First-principles data

At the PBEsol level, the (001) surface of Mn2ZnS3 (Immm) (21.4 Å film) (remark: not the ground state) shows a mean distance to the nearest neighbour of 2.435 Å, a distance between the film's outermost nuclei of 19.80 Å and a shortest distance between two atoms of 2.340 Å.
At the PBEsol level, a slab model of the (010) surface of CoNiSi2 (film thickness ~12 Å, plane indexed on the ordered lattice, Ru replacing the outermost Co atoms) shows a mean distance to the nearest neighbour of 2.262 Å, a height between the outermost atoms of 10.91 Å and a distance from a replaced site to the nearest atom of the rest of the film of 2.253 Å.
At the PBE level, a (11-20)-oriented K4ZnP2 surface (R-3m, rhombohedral) (film 8.5 angstroms in thickness) shows a mean distance to the nearest neighbour of 2.780 Å, a distance between the film's outermost nuclei of 5.752 Å and a shortest distance between two atoms of 2.218 Å.
At the PBEsol level, a (001)-oriented C54 TiGe2 surface (Fddd, orthorhombic) (film 8.7 angstroms in thickness) shows a mean distance to the nearest neighbour of 2.613 Å, a distance between the film's outermost nuclei of 6.778 Å and a shortest distance between two atoms of 2.561 Å.